Computed values

Within r2SCAN, monoclinic HfHgGeO$_5$ (C2/c) is found to have an average electron effective mass of 0.47 mₑ.